First-principles data

Zn3MgSTe3 (R3m) was studied in r2SCAN+D3(BJ)-ATM, where its lowest ω_opt(Γ) (< 0 if imaginary) equals 58.40 1/cm, its one-third of the trace of the high-frequency dielectric tensor equals 6.626 and its long-wavelength refractive index n∞ averaged over polarisation directions equals 2.574. Within PBEsol+DMFT, CoPdCaP2 (F222) is found to have a maximum dynamically screened moment of a d shell in the paramagnetic state of 0.666 μB, a largest instantaneous d-shell magnetic moment of 1.484 μB and an effective mass enhancement of 1.964. Within DFT-PBEsol, Ti6HfNb2In3 (Cmmm) (-2.4% biaxial strain in the (001) plane) is found to have a lowest ω_opt(Γ) (< 0 if imaginary) of 45.42 1/cm. Within SevenNet-0+D3(BJ) (machine-learned potential), AlIrBe4 (F-43m) is found to have a Hill-averaged shear modulus GH of 80.43 GPa, an E_Hill of 211.2 GPa, an elastic stiffness c11 of 283.6 GPa, an elastic stiffness c12 of 140.6 GPa, an elastic stiffness c44 of 87.00 GPa and an isotropic Poisson ratio (VRH) of 0.313.